Calculated properties

compound, space group, system, method, remark, result
Al2K7Sb5(100) surface, #11, -, r2SCAN, "on (100), C next to K, H to K and Sb", activation barrier E_a for CH4(ads) dissociation calculated with the r2SCAN functional 1.43 eV; r2SCAN activation energy for CH4 dissociation from the gas phase 1.314 eV; CH4 dissociated-state energy with the fragments next to each other (r2SCAN meta-GGA) 1.12 eV; transition-state energy E_TS for dissociative adsorption of CH4 (r²SCAN) 1.31 eV
Ge4Y5(100) surface, #64, -, r2SCAN, "on (100), C next to Y, H to Ge and Y", activation barrier E_a for CH4(ads) dissociation calculated with the r2SCAN functional 0.88 eV; r2SCAN activation energy for CH4 dissociation from the gas phase 0.665 eV; transition-state energy E_TS for dissociative adsorption of CH4 (r²SCAN) 0.67 eV
La3PtSi3(001) surface, #44, -, r2SCAN, "on the first side of (001), C next to La, H to La and Si", activation barrier E_a for CH4(ads) dissociation calculated with the r2SCAN functional 0.95 eV; r2SCAN activation energy for CH4 dissociation from the gas phase 0.805 eV; CH4 dissociated-state energy with the fragments next to each other (r2SCAN meta-GGA) 0.20 eV; transition-state energy E_TS for dissociative adsorption of CH4 (r²SCAN) 0.80 eV
MgCdTe2, P-4m2, (112) surface, r2SCAN, "on (112), C next to Cd, H to Cd and Te", activation barrier E_a for CH4(ads) dissociation calculated with the r2SCAN functional 2.45 eV; r2SCAN activation energy for CH4 dissociation from the gas phase 2.305 eV; transition-state energy E_TS for dissociative adsorption of CH4 (r²SCAN) 2.31 eV
clinopyroxene NaO6Si2Ti(110) surface, -, -, r2SCAN, "on (110), C next to Ti, H to O", activation barrier E_a for CH4(ads) dissociation calculated with the r2SCAN functional 1.52 eV; r2SCAN activation energy for CH4 dissociation from the gas phase 1.368 eV; CH4 dissociated-state energy with the fragments next to each other (r2SCAN meta-GGA) 1.24 eV; transition-state energy E_TS for dissociative adsorption of CH4 (r²SCAN) 1.37 eV
CuAu-I ordered InGaAs2, P-4m2, (112) surface, r2SCAN, "on (112), C next to In, H to As", activation barrier E_a for CH4(ads) dissociation calculated with the r2SCAN functional 1.87 eV; r2SCAN activation energy for CH4 dissociation from the gas phase 1.768 eV; CH4 dissociated-state energy with the fragments next to each other (r2SCAN meta-GGA) 0.50 eV; transition-state energy E_TS for dissociative adsorption of CH4 (r²SCAN) 1.77 eV
MgTe3Zn2(010) surface, #9, -, r2SCAN, "on (010), C next to Zn, H to Te and Zn", activation barrier E_a for CH4(ads) dissociation calculated with the r2SCAN functional 2.19 eV; r2SCAN activation energy for CH4 dissociation from the gas phase 2.032 eV; transition-state energy E_TS for dissociative adsorption of CH4 (r²SCAN) 2.03 eV
SrCu4Sn2, I4/mcm, (100) surface, r2SCAN, "on (100), C next to Sr, H to Cu and Sr", activation barrier E_a for CH4(ads) dissociation calculated with the r2SCAN functional 1.82 eV; r2SCAN activation energy for CH4 dissociation from the gas phase 1.623 eV; transition-state energy E_TS for dissociative adsorption of CH4 (r²SCAN) 1.62 eV
Fe7Ni2, P-3m1, (01-13) surface, r2SCAN, "on (01−13), next to Fe", activation barrier E_a for CH4(ads) dissociation calculated with the r2SCAN functional 0.98 eV; r2SCAN activation energy for CH4 dissociation from the gas phase 0.923 eV; transition-state energy E_TS for dissociative adsorption of CH4 (r²SCAN) 0.92 eV
InAsS, P21/m, (100) surface, r2SCAN, "on (100), C next to In, H to S", activation barrier E_a for CH4(ads) dissociation calculated with the r2SCAN functional 2.43 eV; r2SCAN activation energy for CH4 dissociation from the gas phase 2.374 eV; CH4 dissociated-state energy with the fragments next to each other (r2SCAN meta-GGA) 2.03 eV; transition-state energy E_TS for dissociative adsorption of CH4 (r²SCAN) 2.37 eV
Sc6FeTe2, P-62m, (10-10) surface, r2SCAN, "on (10−10), next to Sc", activation barrier E_a for CH4(ads) dissociation calculated with the r2SCAN functional 0.65 eV; r2SCAN activation energy for CH4 dissociation from the gas phase 0.517 eV; CH4 dissociated-state energy with the fragments next to each other (r2SCAN meta-GGA) -1.50 eV; transition-state energy E_TS for dissociative adsorption of CH4 (r²SCAN) 0.52 eV
AlRb6Sb3(10-1) surface, #11, -, r2SCAN, "on (10−1), C next to Rb, H to Rb and Sb", activation barrier E_a for CH4(ads) dissociation calculated with the r2SCAN functional 1.79 eV; r2SCAN activation energy for CH4 dissociation from the gas phase 1.693 eV; transition-state energy E_TS for dissociative adsorption of CH4 (r²SCAN) 1.69 eV